First-principles data

rhombohedral Sc3S2 in R-3m | r2SCAN | a: 3.592 Å | c lattice constant: 26.30 Å | ρ: 3.373 g/cc | mean nearest-neighbour (NN) spacing: 2.587 Å | minimum nearest-neighbour distance: 2.583 Å
tetragonal NbCo9Al2 in P4/mmm | PBEsol | a: 3.619 Å | c lattice constant: 10.25 Å
orthorhombic InAlAs2 in Amm2 | r2SCAN | a: 16.07 Å | b lattice parameter: 5.306 Å | c lattice constant: 5.972 Å
orthorhombic MgCoAs in Pnma | r2SCAN | a: 6.420 Å | b lattice parameter: 3.928 Å | c lattice constant: 6.868 Å | ρ: 6.064 g/cc | mean nearest-neighbour (NN) spacing: 2.473 Å | minimum nearest-neighbour distance: 2.346 Å
TiMo3S5Se3 in Cm, N substituting for Se (site 2 of 3), 1 in 6 | r2SCAN+rVV10 | a: 25.80 Å | b lattice parameter: 3.225 Å | c lattice constant: 5.626 Å | mean dopant–neighbour distance over the 3 closest atoms: 1.988 Å | ΔV_atom/V_atom: -0.954 %
Nb2CP in P63/mmc, As substituting for P, 25% As | r2SCAN | a: 3.309 Å | c lattice constant: 11.66 Å | mean dopant–neighbour distance over the 6 closest atoms: 2.680 Å | ΔV_atom/V_atom: 1.329 %
monoclinic Si (elemental silicon) in C2/m, substitutional Al impurity (site 1 of 4), 6.25% Al-doped | r2SCAN | a: 13.90 Å | b lattice parameter: 3.838 Å | c lattice constant: 6.425 Å | mean dopant–neighbour distance over the 4 closest atoms: 2.451 Å | ΔV_atom/V_atom: 1.497 %
rhombohedral MnCr2GeTe6 in R3 | PBEsol | a: 6.891 Å | c lattice constant: 18.21 Å
orthorhombic La4PdSn3 in Pmm2 | r2SCAN | a: 4.570 Å | b lattice parameter: 4.602 Å | c lattice constant: 11.76 Å
Ir3Si2 in P-3m1, Mn substituting for Ir (11-fold site), 1 in 18 | r2SCAN | a: 3.983 Å | c lattice constant: 5.135 Å | mean dopant–neighbour distance over the 11 closest atoms: 2.686 Å | ΔV_atom/V_atom: 0.062 %
Cd8S2Se5Te in Cm, Cl substituting for S (site 2 of 2), 1 in 4 | r2SCAN | a: 29.48 Å | b lattice parameter: 4.367 Å | c lattice constant: 7.542 Å | mean dopant–neighbour distance over the 4 closest atoms: 2.822 Å | ΔV_atom/V_atom: 2.131 %
orthorhombic Ti2Pt2InBi in Fdd2, Pt-site Ir, 1 of 8 replaced | r2SCAN | a: 8.850 Å | b lattice parameter: 8.842 Å | c lattice constant: 12.56 Å | mean dopant–neighbour distance over the 8 closest atoms: 2.683 Å | ΔV_atom/V_atom: -0.113 %
tetragonal Ba4Au2O in I4/mmm | r2SCAN | a: 5.278 Å | c lattice constant: 16.85 Å | ρ: 6.785 g/cc | mean nearest-neighbour (NN) spacing: 2.910 Å | mean separation ⟨d⟩ between barium and its 2 closest neighbors: 2.876 Å
tetragonal Ti2MnIr2CoAl2 in P-4m2, Mn-site Zn, 1 of 4 replaced | r2SCAN (remark: doubtful) | a: 4.262 Å | c lattice constant: 6.005 Å | mean dopant–neighbour distance over the 8 closest atoms: 2.636 Å | ΔV_atom/V_atom: 1.451 %
tetragonal Sc2AsSe in P4/mmm | r2SCAN | a: 3.865 Å | c lattice constant: 5.458 Å
monoclinic Ba2Sr3Ca4 in C2/m | r2SCAN | a: 18.08 Å | b lattice parameter: 5.880 Å | c lattice constant: 9.343 Å | ρ: 2.464 g/cc | mean nearest-neighbour (NN) spacing: 4.058 Å | lattice angle β of the conventional cell: 108.8 degrees
monoclinic Y2Ag2Ga3 in C2/m | r2SCAN | a: 10.65 Å | b lattice parameter: 4.390 Å | c lattice constant: 6.626 Å | ρ: 7.110 g/cc | mean nearest-neighbour (NN) spacing: 2.724 Å | lattice angle β of the conventional cell: 114.6 degrees
rhombohedral Hf2Zr2Ti3N7 in R3m, Ti-site Pb (site 3 of 3), 11.1% Pb-doped | r2SCAN | a: 3.183 Å | c lattice constant: 54.17 Å | mean dopant–neighbour distance over the 6 closest atoms: 2.511 Å | ΔV_atom/V_atom: 4.569 %
scheelite-type strontium molybdate(VI) in I4_1/a, Mo-site Cu, 1 of 4 replaced | r2SCAN | a: 5.405 Å | c lattice constant: 12.15 Å | mean dopant–neighbour distance over the 4 closest atoms: 1.819 Å | ΔV_atom/V_atom: 0.848 %
FeAlO4 in I41md | PBEsol (remark: not the ground state) | a: 6.179 Å | c lattice constant: 5.605 Å | ρ: 4.557 g/cc | mean nearest-neighbour (NN) spacing: 1.819 Å | minimum nearest-neighbour distance: 1.783 Å
tiemannite (mercury(II) selenide), Hg-site W, 1 of 16 replaced | r2SCAN | a: 6.199 Å | mean dopant–neighbour distance over the 4 closest atoms: 2.412 Å | ΔV_atom/V_atom: 0.754 %
scheelite-type calcium molybdenum oxide, Mo-site Ta, 1 of 8 replaced | r2SCAN | a: 5.235 Å | c lattice constant: 11.35 Å | mean dopant–neighbour distance over the 4 closest atoms: 1.865 Å | ΔV_atom/V_atom: 0.002 %
monoclinic In5NP3As in Cm | r2SCAN | a: 21.32 Å | b lattice parameter: 4.069 Å | c lattice constant: 5.706 Å | ρ: 5.263 g/cc | mean nearest-neighbour (NN) spacing: 2.415 Å | lattice angle β of the conventional cell: 105.5 degrees
orthorhombic CaCuSn in Pnma, Sn-site Pb, 1 of 8 replaced | r2SCAN | a: 7.413 Å | b lattice parameter: 4.568 Å | c lattice constant: 7.853 Å | mean dopant–neighbour distance over the 4 closest atoms: 2.774 Å | ΔV_atom/V_atom: 0.619 %